Computed values

crystal  space group  case  theory  volume [A^3/atom]
AgSe  I4/m  +2.4% uniaxial strain along [001]  PET-OMAD-S (machine-learned potential)  23.6
Pt6ZnMg  Fm-3m  -2.4% biaxial strain in the (111) plane  PBEsol  14.3